Relaxed structures from a DFT study of interstitial Cu at the intrinsic stacking fault on (111) in AlSb (F-43m)

They can include metastable forms, forms that only their symmetry keeps from distorting, and reference structures, such as a clean host or a free molecule. Many lattices were held, and may come from another functional. Learned potentials proposed many of the starting structures, and made any amorphous part.

A periodic cell with the fault and a point defect at one site (96 Al, 1 Cu and 96 Sb atoms, charge +1), relaxed in r2SCAN:
193
Lattice="13.1117 -7.5701 0 0 15.1401 0 0 0 28.5801" pbc="T T T"
Sb 6.557 -3.785 2.665
Sb 10.928 -3.785 2.663
Sb 0.002 0 2.662
Sb 4.373 -0.001 2.664
Sb 8.742 0 2.665
Sb 2.187 3.785 2.662
Sb 6.557 3.786 2.661
Sb 10.927 3.785 2.663
Sb 0.002 7.569 2.662
Sb 4.372 7.571 2.663
Sb 8.743 7.57 2.662
Sb 2.185 11.355 2.66
Al 8.742 -5.047 3.551
Al 2.187 -1.262 3.551
Al 6.558 -1.262 3.554
Al 10.928 -1.261 3.551
Al 0.002 2.523 3.551
Al 4.372 2.524 3.551
Al 8.741 2.524 3.552
Al 2.187 6.309 3.551
Al 6.557 6.309 3.55
Al 10.928 6.308 3.551
Al 0.001 10.093 3.55
Al 4.371 10.095 3.552
Sb 8.739 -5.045 6.226
Sb 2.185 -1.261 6.226
Sb 6.555 -1.261 6.229
Sb 10.925 -1.26 6.226
Sb -0.001 2.525 6.226
Sb 4.37 2.525 6.226
Sb 8.738 2.524 6.228
Sb 13.11 2.523 6.225
Sb 2.185 6.31 6.226
Sb 6.555 6.311 6.226
Sb 10.925 6.309 6.226
Sb 4.368 10.097 6.228
Al 10.924 -6.307 7.11
Al 4.37 -2.52 7.117
Al 8.74 -2.522 7.113
Al 13.11 -2.521 7.11
Al 2.184 1.263 7.112
Al 6.553 1.262 7.117
Al 10.924 1.263 7.113
Al 4.37 5.049 7.111
Al 8.74 5.049 7.113
Al 2.184 8.833 7.113
Al 6.554 8.834 7.113
Al -0.001 12.617 7.111
Sb 10.919 -6.305 9.787
Sb 4.367 -2.518 9.795
Sb 8.738 -2.521 9.79
Sb 13.105 -2.519 9.787
Sb 2.18 1.265 9.79
Sb 6.549 1.262 9.795
Sb 10.921 1.264 9.79
Sb 4.37 5.05 9.788
Sb 8.738 5.049 9.789
Sb 13.109 5.046 9.787
Sb 2.181 8.833 9.789
Sb 6.551 8.835 9.79
Al 6.553 -3.782 10.684
Al 10.923 -3.783 10.68
Al 4.362 0.005 10.692
Al 8.737 0.001 10.684
Al 13.107 0.004 10.681
Al 2.181 3.792 10.67
Al 6.554 3.786 10.681
Al 10.923 3.788 10.682
Al 4.367 7.572 10.682
Al 8.735 7.573 10.681
Al 13.103 7.571 10.67
Al 2.183 11.356 10.681
Sb 6.551 -3.779 13.374
Sb 10.919 -3.782 13.371
Sb 4.356 0.007 13.393
Sb 8.732 -0.001 13.374
Sb 13.101 0.009 13.372
Sb 2.176 3.814 13.364
Sb 6.555 3.785 13.371
Sb 10.92 3.789 13.372
Sb 4.363 7.572 13.372
Sb 8.727 7.573 13.372
Sb 13.081 7.562 13.363
Sb 2.184 11.354 13.371
Al 2.142 1.285 14.196
Al 8.737 -2.522 14.274
Al 13.097 -2.512 14.264
Al 6.553 1.266 14.274
Al 10.915 1.266 14.269
Al 4.375 5.049 14.265
Al 8.737 5.051 14.27
Al 2.179 8.831 14.27
Al 6.545 8.837 14.269
Al 10.908 8.837 14.264
Al -0.001 12.61 14.265
Al 4.364 12.615 14.274
Sb 2.235 1.231 16.92
Sb 8.751 -2.53 16.965
Sb 6.574 1.256 16.962
Sb 10.927 1.262 16.957
Sb 4.406 5.045 16.958
Sb 8.747 5.044 16.959
Sb -0.001 5.05 16.958
Sb 2.189 8.826 16.959
Sb 6.554 8.829 16.957
Sb 10.921 8.829 16.958
Sb 0.018 12.584 16.958
Sb 4.384 12.602 16.962
Al 2.208 3.826 17.826
Al 13.086 7.527 17.827
Al 0 7.578 17.85
Al 8.733 7.564 17.85
Al 6.57 -3.794 17.863
Al 10.934 -3.791 17.863
Al 4.417 -0.028 17.871
Al 8.754 -0.009 17.863
Al 6.578 3.771 17.868
Al 10.926 3.782 17.859
Al 4.372 7.571 17.859
Al 2.208 11.341 17.868
Cu 1.093 1.889 19.191
Sb 10.921 -3.784 20.539
Sb 4.377 -0.005 20.541
Sb 8.739 -0.001 20.537
Sb 13.075 0.02 20.523
Sb 6.571 3.784 20.54
Sb 10.929 3.79 20.533
Sb 4.365 7.563 20.533
Sb 8.704 7.59 20.523
Sb 2.193 11.34 20.54
Sb 6.554 11.355 20.537
Sb 2.229 3.815 20.571
Sb 13.105 7.513 20.572
Al 8.733 -5.039 21.444
Al 6.564 -1.268 21.443
Al 10.915 -1.261 21.444
Al 8.75 2.519 21.442
Al 6.543 6.301 21.443
Al 10.838 6.302 21.441
Al 2.145 6.384 21.44
Al -0.001 10.106 21.444
Al 4.378 10.086 21.442
Al 13.086 -5.035 21.478
Al 4.411 2.504 21.453
Al 2.221 13.85 21.453
Sb 8.743 -5.047 24.114
Sb 6.56 -1.265 24.113
Sb 10.927 -1.265 24.113
Sb 0.017 2.513 24.135
Sb 4.383 2.52 24.12
Sb 8.749 2.52 24.112
Sb 2.187 6.302 24.108
Sb 6.561 6.307 24.113
Sb 10.932 6.309 24.108
Sb 0.003 10.088 24.113
Sb 4.377 10.088 24.112
Sb 2.194 13.868 24.12
Al 8.744 -2.525 25.01
Al 2.207 1.249 25.014
Al 6.568 1.256 25.011
Al 10.931 1.258 25.01
Al 0 5.049 25.007
Al 4.378 5.046 25.005
Al 8.744 5.042 25.005
Al 2.191 8.83 25.004
Al 6.56 8.829 25.01
Al 10.924 8.829 25.007
Al 0.004 12.609 25.005
Al 4.381 12.608 25.011
Sb 10.93 -6.309 27.678
Sb 4.374 -2.526 27.681
Sb 8.743 -2.524 27.681
Sb 2.191 1.259 27.683
Sb 6.56 1.26 27.681
Sb 10.93 1.26 27.68
Sb 0.003 5.044 27.678
Sb 4.372 5.047 27.676
Sb 8.745 5.046 27.676
Sb 2.188 8.829 27.676
Sb 6.559 8.83 27.68
Sb 0 12.616 27.676
Al 6.559 -3.787 28.573
Al 10.928 -3.786 28.57
Al 0.003 -0.002 28.569
Al 4.376 -0.003 28.572
Al 8.745 -0.001 28.573
Al 2.189 3.784 28.569
Al 6.558 3.785 28.567
Al 10.928 3.783 28.57
Al 0.003 7.568 28.569
Al 4.374 7.57 28.57
Al 8.744 7.569 28.569
Al 2.187 11.353 28.567
